DFT results

Compound; Symmetry; System; Method; Result
Tl₂CuAgS₄; No. 121; +3.6% biaxial strain in the (001) plane; HSE06 hybrid DFT; volume 24.4 Å³ per atom
LiPr2O3H; Immm; -; MACE-MPA-0 (machine-learned potential); volume 12.1 Å³ per atom
CuInSiS4; I-4; +0.5% biaxial strain in the (001) plane; revM06; theoretical band gap 4.43 eV
Rb2AuI; Fm-3m; -; DFT (PBEsol); bulk modulus 14 GPa